Calculated properties

When a regular In–O bond near the a-SiO2/a-InGaZnO4 interface (model 2) (0.4 Å into the amorphous SiO2 from interface 1, total charge 0, reaction: In-O + NH3 → In-NH2 + H-O) is calculated with HISS (remark: one path at one site in one model; the bonds that change differ from those named; may include a change elsewhere in the stack; not checked against measurements), the energy of the initial state relative to the neutral site alone and NH3 in the gas is -0.43 eV, the energy of the transition state relative to the neutral site alone and NH3 in the gas is 2.75 eV and the energy of the final state relative to the neutral site alone and NH3 in the gas is 2.59 eV.